DFT results

Calculations on rhombohedral beryllium zinc telluride BeZnTe2 in R3m, No. 160 with mBEEF yield a volume of 25.6 Å³ per atom.

Calculations on rhombohedral Lu2C3N6 in R32, No. 155 (+1.5% biaxial strain in the (10-10) plane) with r²SCAN yield a theoretical band gap of 3.95 eV.

Calculations on orthorhombic strontium gold zinc silicide SrAuZn2Si in Fmm2, No. 42 with PET-OMat-S (machine-learned potential) yield a volume of 20.5 Å³ per atom.

With OFR2, we obtain for tetragonal intermetallic Ni2CuGa in P4/mmm, No. 123 (+6.75% shear strain between [110] and [001]) (remark: doubtful) a mean Fermi velocity of 3.767 10⁵ m/s.

Calculations on rhombohedral MgGeTe2 in R-3m, No. 166 with GLLB-SC (remark: doubtful) yield an electron effective mass of 0.22 electron masses.

Calculations on trigonal yttrium hafnium nitride Y2HfN3 in P-3m1, No. 164 with r²SCAN yield a density of states within about 0.2 eV of the Fermi level of 0.180 states/eV per atom, a Drude plasma energy (mean over directions) of 5.188 eV, a Drude plasma energy (in the basal plane) of 5.453 eV, a Drude plasma energy (along c) of 4.611 eV, a resistivity times mean free path, ρλ (mean over directions) of 16.33 10⁻¹⁶ Ω m² and a resistivity times mean free path, ρλ (in the basal plane) of 14.87 10⁻¹⁶ Ω m².

With HISS, we obtain for tetragonal intermetallic Y2ZnIn in P4/mmm, No. 123 (+2.4% uniaxial strain along [001], other dimensions held) (remark: without LO-TO splitting) a highest zone-center phonon of 151 cm⁻¹.

With MACE-MPA-0 (machine-learned potential), we obtain for L12 NbCo3 in Pm-3m a volume of 12.2 Å³ per atom.

Calculations on monoclinic intermetallic Ti4GaSn in C2/m, No. 12 with PET-OMAD-S (machine-learned potential) yield a lowest optical phonon at the zone centre (negative if imaginary) of 104.8 cm⁻¹.

Calculations on tetragonal intermetallic MnRh2Al3 in P4/mmm, No. 123 (-0.75% biaxial strain in the (001) plane) with PBEsol yield a density of states within about 0.2 eV of the Fermi level of 0.469 states/eV per atom, a spin polarisation near the Fermi level of -57.54 %, a largest spin moment on one atom of 1.754 μB, an energy relative to the unstrained cell of 1.305 meV/atom and a mean in-plane stress, positive in tension of -2.542 GPa.

Calculations on tetragonal niobium titanium aluminum boride NbTi2AlB in P4/mmm, No. 123 with RPA@r2SCAN yield a formation energy of -0.32 eV per atom.

With r²SCAN, we obtain for hexagonal zirconium cobalt nickel silicide Zr3CoNi2Si3 in P-62m, No. 189 a volume of 14.7 Å³ per atom.

With PBEsol, we obtain for AgInSn in P63mc a volume of 23.7 Å³ per atom.

Calculations on trigonal sodium iridium sulfide NaIrS2 in P-3m1, No. 164 with PBEsol yield an elastic Debye temperature of 316.6 K.

Calculations on chalcopyrite-type ZnSnSb2 (-0.75% biaxial strain in the (110) plane) with SevenNet-0+D3(BJ) (machine-learned potential) (remark: without LO-TO splitting) yield a highest zone-center phonon of 191 cm⁻¹.

With LDA, we obtain for Pb4CdSTe4 in R-3m (+2% uniaxial strain along [1-100]) a theoretical smallest direct gap of 0.476 eV.